According to r2SCAN+D4, the (0001) surface of Ge5Te6 in R-3m has a surface energy per unit area of 0.15 J/m².

At the r²SCAN level, interstitial F in NbP in I41md shows a binding energy (BE) of one additional F atom of 1.48 eV, a volume occupied by a single inserted F atom of 9.9 Å³ and a net cell magnetic moment change ΔM for one added F atom of 0.00 Bohr magnetons.

At the r2SCAN+rVV10 level, a hexagonal tungsten disilicide(0001) slab in P6_222 (remark: about 0.6 eV more on a face of like energy) shows an electron affinity (semilocal DFT) of 3.82 eV and a semilocal ionization energy of 3.94 eV.

According to r²SCAN, CsCu3Te3 in Pm-3n has a mass density of 6.07 g/cm³, an energy above the convex hull of competing phases of -10 meV/atom, a cohesive energy per atom of 3.16 eV atom⁻¹ and a density of states at the Fermi energy of 0.58 per eV per atom.

According to r²SCAN, GdYFe2O6 in Pmc21 has a formation energy of -2.78 eV atom⁻¹.

At the r2SCAN+rVV10 level, NaVO2F2 in P2_1 shows a G-modulus of 23 GPa and a tensile modulus of 61 GPa.

At the QSGW with the vertex level, SnO (tin monoxide) in Pmn2_1 shows a bandgap Eg (QSGW + vertex) of 2.82 eV and a minimum direct band gap from QSGW with vertex corrections of 3.43 eV. When SnO (P4/nmm) is measured, the band gap is 0.7 eV (indirect, optical absorption) and the smallest direct gap is 2.5 eV.

At the r2SCAN+rVV10 level, SiAsS in P-1 shows an Eb (hydrogenic donor) of 192.0 meV, a hydrogenic donor radius of 4.8 Å and a static permittivity εs in the screened Coulomb potential of a point charge of 7.9.

At the r2SCAN+rVV10 level, AgAuTe in C2/m shows a G-modulus of 15 GPa and a tensile modulus of 40 GPa.

At the a hydrogen-like model (on r2SCAN+rVV10's band mass) level, the point defect Al_Ti in TiNF (titanium nitride fluoride) in Pmmn (remark: a hydrogen-like estimate) shows a depth of the deepest CTL from the closest band edge of 0.00 eV and an acceptor energy level EA measured from the top of the valence band of 0.00 eV.

At the r²SCAN level, the (112) surface plane of GaVO4 (gallium vanadate) in I-4 shows a surface energy per unit area of 0.71 J/m².

At the r²SCAN level, a Nb3Te4(11-20) slab in P6_3/m shows a surface energy per unit area of 0.61 J/m².